Computed values

| crystal | system | method | result |
|---|---|---|---|
| transition state in the aqueous cleavage of the Ge-Si bond of Ge(SiH3)(OH)2-SiH3 (a cluster model of SiGe) by HF | no further explicit waters, etchant at 1 mol/L, direct path with no adduct; at this point: Ge-F forms, Ge-Si breaks and H transfer | B3LYP-D4/C-PCM | length of the Ge–Si bond to the leaving group 2.759 Å; magnitude of the imaginary vibrational frequency 1077 1/cm; Ge-F distance (forming bond) 2.462 Å; ∠(incoming group···central atom–leaving group) 71 ° |
| water-solvated GeH2F-SiH3 | pre-attack state, target bond denoted by the dash | B3LYP-D4/C-PCM | length of the Ge–Si bond to the leaving group 2.395 Å |